Compound  Space group  Theory  ħω_ph at 50% of cumulative ρ(77 K) [meV]
CaRuAsF  P4/nmm  r2SCAN meta-GGA  11
NiPd<sub>3</sub>Si<sub>4</sub>  P2<sub>1</sub>/m  r2SCAN meta-GGA  14
copper diselenide  Pa-3  r2SCAN meta-GGA  10
copper ditelluride  Pa-3  PBEsol+SOC  8.6
Hf<sub>3</sub>Se<sub>2</sub>  I4/mmm  PBEsol+SOC  9.2
Tm<sub>2</sub>Au<sub>2</sub>Sn  P4<sub>2</sub>/mnm  r2SCAN meta-GGA  7.3
CaPtSi<sub>3</sub>  I4mm  r2SCAN meta-GGA  16
C15 ZrW<sub>2</sub>  -  r2SCAN meta-GGA  18
Hf6CoBi2  P-62m  PBEsol+SOC  7.6
Ta<sub>3</sub>W  Immm  r2SCAN meta-GGA  15
LuRhAl  Pnma  r2SCAN meta-GGA  10
YbPdH<sub>3</sub>  Pm-3m  r2SCAN meta-GGA  10
La<sub>3</sub>Ta<sub>2</sub>N<sub>6</sub>  I4/mmm  PBEsol+SOC  12
BaMg4In8  I4/mmm  r2SCAN meta-GGA  6.9
Ca<sub>3</sub>Mg<sub>4</sub>Ga<sub>4</sub>  Immm  r2SCAN meta-GGA  11
PtZn3  I4/mmm  PBEsol+SOC  8.9
spinel CuRh<sub>2</sub>S<sub>4</sub>  -  r2SCAN meta-GGA  12
HfAsS  Immm  PBEsol+SOC  14
monoclinic Nb6C5  C2/m  r2SCAN meta-GGA  22
SrRhGa<sub>4</sub>  Pmma  r2SCAN meta-GGA  10
TaW  Cmmm  r2SCAN meta-GGA  17
PtTe  R-3m  PBEsol+SOC  8.0
Y2PdPt3Al2  P3m1  PBEsol+SOC  11
LaIrSi  P2<sub>1</sub>3  PBEsol+SOC  7.7